Calculated properties

Ag3 Ba1 Cd2 (space group P6/mmm, hexagonal); DFT (r2SCAN); ε″ (interband, 0.5 eV): 56; ε″ (interband, 0.75 eV): 43; ε″ (interband, 1 eV): 39; ε″ (interband, 1.25 eV): 27; ε″ (interband, 1.5 eV): 18; ε″ (interband, 2 eV): 8.2
Pt2 Sb1 Y5 (space group I4/mcm, tetragonal); DFT (r2SCAN); ε″ (interband, 3 eV): 9.4; ε″ (interband, 5 eV): 7.8
Zr4C3Sb (space group P63/mmc); DFT (r2SCAN); ε″ (interband, 3 eV): 12; ε″ (interband, 5 eV): 8.6
Sr2RuAgN (space group P4/mmm); DFT (r2SCAN); ε″ (interband, 0.5 eV): 22; ε″ (interband, 0.75 eV): 27; ε″ (interband, 1 eV): 23; ε″ (interband, 1.25 eV): 20; ε″ (interband, 1.5 eV): 13; ε″ (interband, 2 eV): 9.4
Nd1 Pt2 Si2 (space group P4/nmm, tetragonal); DFT (r2SCAN); ε″ (interband, 0.5 eV): 45; ε″ (interband, 0.75 eV): 30; ε″ (interband, 1 eV): 25; ε″ (interband, 1.25 eV): 23; ε″ (interband, 1.5 eV): 16; ε″ (interband, 2 eV): 10
Hf2Cu2Al (space group P4/mbm); DFT (r2SCAN); ε″ (interband, 0.5 eV): 48; ε″ (interband, 0.75 eV): 48; ε″ (interband, 1 eV): 39; ε″ (interband, 1.25 eV): 33; ε″ (interband, 1.5 eV): 30; ε″ (interband, 2 eV): 24
Ge1 Ti1 (space group Cmcm, orthorhombic); DFT (r2SCAN); ε″ (interband, 0.5 eV): 55; ε″ (interband, 0.75 eV): 43; ε″ (interband, 1 eV): 33; ε″ (interband, 1.25 eV): 26; ε″ (interband, 1.5 eV): 24; ε″ (interband, 2 eV): 18
Au3 Sr1 Zn2 (space group P6/mmm, hexagonal); DFT (r2SCAN); ε″ (interband, 0.5 eV): 36; ε″ (interband, 0.75 eV): 64; ε″ (interband, 1 eV): 40; ε″ (interband, 1.25 eV): 19; ε″ (interband, 1.5 eV): 10; ε″ (interband, 2 eV): 6.0
Ba2Sr3Si7 (space group P-62m); DFT (r2SCAN); ε″ (interband, 3 eV): 19; ε″ (interband, 5 eV): 8.0
Cu6 Ge2 Mg1 (space group P4/mmm, tetragonal); DFT (r2SCAN); ε″ (interband, 0.5 eV): 39; ε″ (interband, 0.75 eV): 35; ε″ (interband, 1 eV): 36; ε″ (interband, 1.25 eV): 26; ε″ (interband, 1.5 eV): 19; ε″ (interband, 2 eV): 13
Ba3ZnAl4 (space group Pmmn); DFT (r2SCAN); ε″ (interband, 3 eV): 11; ε″ (interband, 5 eV): 4.5
Al2 Ba1 Zn2 (space group I4/mmm, tetragonal); DFT (r2SCAN); ε″ (interband, 3 eV): 16; ε″ (interband, 5 eV): 4.1
S1 Sb3 Te4 Y8 (space group R-3m, rhombohedral); r²SCAN+rVV10; ε″ (interband, 0.5 eV): 25; ε″ (interband, 0.75 eV): 24; ε″ (interband, 1 eV): 11; ε″ (interband, 1.25 eV): 6.0; ε″ (interband, 1.5 eV): 4.9; ε″ (interband, 2 eV): 5.2
Rh1 Sb2 Sr1 (space group Cmcm, orthorhombic); r²SCAN+rVV10; ε″ (interband, 3 eV): 7.8; ε″ (interband, 5 eV): 8.4
Ag1 Sr2 Zn3 (space group Fmmm, orthorhombic); DFT (r2SCAN); ε″ (interband, 3 eV): 3.3; ε″ (interband, 5 eV): 3.3
ScFeB4 (space group Pbam); DFT (r2SCAN); ε″ (interband, 0.5 eV): 47; ε″ (interband, 0.75 eV): 34; ε″ (interband, 1 eV): 20; ε″ (interband, 1.25 eV): 20; ε″ (interband, 1.5 eV): 19; ε″ (interband, 2 eV): 17